Computed values

Within TASK, an O vacancy in the near-interface region of crystalline monoclinic ZrO2(001) on amorphous SiO2 (0.6 Å from interface 2 in a-SiO2, coordinated by 1 Si and 1 Zr) (remark: one site in one model; shallow levels aren't counted) is found to have a lowest-formation-energy charge state at the VBM of monoclinic ZrO2 of 2 e and a stable q for E_F = CBM of monoclinic ZrO2 of -1 e.